{"compound": "Li3N", "space_group": "P6/mmm", "system": "neutral H interstitial, under +1% of biaxial strain in the (0001) plane, 32-atom cell, Li-rich", "method": "PBE", "defect formation enthalpy ΔHf [eV]": 0.4}
{"compound": "AlAsInP (11-20)", "space_group": "No. 160", "system": "10.3 Å thin film", "method": "HSE06@PBE", "calculated Eg^dir [eV]": 1.730}